BiI3O9 (P21/c, monoclinic) by r²SCAN => shear modulus 20 GPa, Young's modulus 49 GPa
Hg3Te2Cl2 (I213, cubic) by a learned potential, on slabs that it relaxed and DFT didn't => mean surface energy of the equilibrium shape, from slabs that a learned potential relaxed and DFT didn't 0.35 J/m², share of the equilibrium shape on its main form of face, from slabs that a learned potential relaxed and DFT didn't 84 %, flatness of the equilibrium shape, from slabs that a learned potential relaxed and DFT didn't 1, elongation of the equilibrium shape, from slabs that a learned potential relaxed and DFT didn't 1, sphericity of the equilibrium shape, from slabs that a learned potential relaxed and DFT didn't 0.93
iridium disulfide (IrS2) (P-3m1, trigonal), (0001) surface plane, slab: large by r²SCAN => adsorption energy of H by r2SCAN -0.42 eV, adsorption energy of CO by r2SCAN -0.07 eV, adsorption energy of H less that of CO by r2SCAN -0.35 eV
ordered Ta4Se0.5S0.5 (C2/m, monoclinic) by r²SCAN => mean surface energy of the equilibrium shape 0.63 J/m², share of the equilibrium shape on its main form of face 78 %, flatness of the equilibrium shape 6.38, elongation of the equilibrium shape 1.11, sphericity of the equilibrium shape 0.53, formation energy of a 5 nm particle -0.145 eV per atom
TaTi2NaC2O2 (R-3m, rhombohedral) by r²SCAN => shear modulus 131 GPa, Young's modulus 318 GPa
Hg6Zr6C5 (P-3m1, trigonal) by r²SCAN => volume 17.4 Å³/atom
gadolinium zirconate (Gd2Zr2O7) (Cc, monoclinic), (11-1) surface plane by r²SCAN (remark: perhaps lowered by a distortion) => surface energy 1.17 J/m2
AlTa4C3 MAX phase, neutral V(Al) by r²SCAN => change of the net moment by a vacancy 0.00 μB
Al3CuPN5 (501) surface (C2221, orthorhombic) by r²SCAN+rVV10 => surface energy 2.74 J/m2
ordered Ge0.5Si0.5O2 (P3121, trigonal) by r²SCAN+rVV10 => density-of-states mass of the electrons 0.48 mₑ, density-of-states mass of the holes 17.16 mₑ, electrons' least distance to the next band, among the states near their edge 1.27 eV, electron mass in the lightest direction 0.47 mₑ, electron mass in the heaviest direction 0.49 mₑ, distance from the electrons' edge to the other spin's 0.00 eV
Nb3Ta2BaRbO9 (P4mm, tetragonal) by r²SCAN => density 7.93 g/cm³, energy above competing phases 29 meV/atom, cohesive energy 6.68 eV/atom, states at Fermi level 0.20 per eV per atom
CuIrMg (Imma, orthorhombic) by GGA-PBEsol => density 10.42 g/cm³, energy above competing phases 51 meV/atom, states at Fermi level 0.90 per eV per atom
AlAg2BSe4 (I-4, tetragonal) by r²SCAN+rVV10 => elongation of the equilibrium shape 1.22, flatness of the equilibrium shape 1, share of the equilibrium shape on its main form of face 75 %, mean surface energy of the equilibrium shape 0.45 J/m², formation energy of a 5 nm particle -0.329 eV per atom, sphericity of the equilibrium shape 0.91
TaNaTe2 (P63/mmc, hexagonal) by r²SCAN+rVV10 => net moment 0.00 μB/atom
Ni2GeAs (10-10) surface (P-6m2, hexagonal), spin-paired calculation by DFT-LDA => surface energy 1.40 J/m2
CdCa16Ba7Br48 (P31m, trigonal) by r²SCAN0 => density 3.49 g/cm³, energy above competing phases 34 meV/atom
Na3LuY2P6S18 (P21, monoclinic) by r²SCAN => electronic permittivity by r2SCAN 5.34
orthorhombic lanthanum rhodate by HSE => computed least direct gap 2.16 eV, computed band gap with spin-orbit coupling 2.14 eV; vs lab value: band gap 1.35 eV
RuIr2B2 (P63/mmc) by r²SCAN => net moment 0.00 μB/atom
CdMgGe2As4 (I-4, tetragonal) by HSE => computed least direct gap 1.12 eV, computed band gap with spin-orbit coupling 1.05 eV
Ba7Ta6O21 (C2/m), (001) surface, slab: large by RPBE => adsorption energy of H by RPBE -0.27 eV
Ti2Be4Sr9BaN12 (P4/nmm, tetragonal) by r²SCAN => computed band gap 0.81 eV
Th4HfGe3 (I4/mcm) by GGA-PBEsol => density 11.45 g/cm³, energy above competing phases 100 meV/atom, states at Fermi level 1.08 per eV per atom
Zn3LaAs3 (10-11) surface (R-3, rhombohedral) by r²SCAN => surface energy 0.58 J/m2